[r2SCAN+D3(BJ)] Al3Cu2 (space group P-3m1, No. 164), tin atom occupying an aluminum lattice site (11-fold site), doped with 5.56% tin: N(E) within ~0.4 eV of E_F = 0.273 states/eV per atom
[r²SCAN] Ta2CN (space group P3m1): N(E) within ~0.4 eV of E_F = 0.495 states/eV per atom
[GGA-PBEsol] IrCoCuAl3 (space group P4mm), neutral Cu vacancy, 24-atom cell: N(E) within ~0.4 eV of E_F = 0.325 states/eV per atom, spin polarization near the Fermi level = 2.87 %, highest spin moment of any atom = 0.405 Bohr magnetons
[r²SCAN] B2 GaRu, neutral ruthenium vacancy defect, cell size N_atoms = 32: N(E) within ~0.4 eV of E_F = 0.692 states/eV per atom
[LAK] Si5C (space group P-6m2, No. 187): N(E) within ~0.4 eV of E_F = 0.065 states/eV per atom
[PBEsol+D3(BJ)] ordered InP0.2Sb0.8 (space group R3m, No. 160), tin atom occupying an antimony lattice site (site 4 of 4), 1 in every 12 substituted: N(E) within ~0.4 eV of E_F = 0.136 states/eV per atom
[GGA-PBE] GeSiCSn (space group R3m, No. 160): N(E) within ~0.4 eV of E_F = 0.219 states/eV per atom
[GGA-PBE] W2Mo2Ge3Si5 (space group Pm), neutral H interstitial, 24-atom cell: N(E) within ~0.4 eV of E_F = 0.183 states/eV per atom
[GGA-PBEsol] IrWO4 (space group P-42_1m, No. 113), niobium atom occupying a tungsten lattice site, doped with 25% niobium: N(E) within ~0.4 eV of E_F = 0.407 states/eV per atom
[GGA-PBE] Ti4CuLiS8 (space group F-43m, No. 216) (remark: doubtful): N(E) within ~0.4 eV of E_F = 0.491 states/eV per atom
[GGA-PBEsol] Ti2SiGe (space group P2/m), Ga substituting for Ge, under +1.5% of biaxial strain in the (001) plane (on the ordered crystal's own axes), 1 in 6: N(E) within ~0.4 eV of E_F = 0.627 states/eV per atom
[r2SCAN+D3(BJ)] TaWSSe3 (space group P3m1), neutral Se-on-W antisite, 24-atom cell (remark: doubtful: the cells may differ in a second way, such as a distortion that only some of them made, so their differences needn't come from the stated change): N(E) within ~0.4 eV of E_F = 0.435 states/eV per atom
[GGA-PBE] fluorite-type cobalt disilicide (space group Fm-3m, No. 225), germanium atom occupying a silicon lattice site, doped with 6.25% germanium: N(E) within ~0.4 eV of E_F = 0.367 states/eV per atom
[GGA-PBEsol] Ta2VC3 (space group I4/mmm), neutral C vacancy (next to 5 Ta and 1 V), 30-atom cell: N(E) within ~0.4 eV of E_F = 0.459 states/eV per atom
[GGA-PBE] Pb5Sn2Si (space group Pm, No. 6): N(E) within ~0.4 eV of E_F = 0.290 states/eV per atom, formation energy referenced to the R3m phases of SnSi3 and SnPb3 = 81.65 meV/atom
[GGA-PBEsol] A15 Nb3Al (space group Pm-3n): N(E) within ~0.4 eV of E_F = 1.260 states/eV per atom